Computed values

* rhombohedral lithium tantalate (LiTaO3) [No. 161], structure type LiNbO3, compressive load ∥ [0001], other σij = 0: r²SCAN length of the most stretched Ta–O bond at 10% compressive strain 2.020 Å, length of the most stretched Ta–O bond at 12% compressive strain 2.015 Å